DFT results

r2SCAN run on La3FeO7(1 0 1) [No. 63], top layer half a layer of O, then O and O, from the bulk band edges finished: electron affinity = 5.16 eV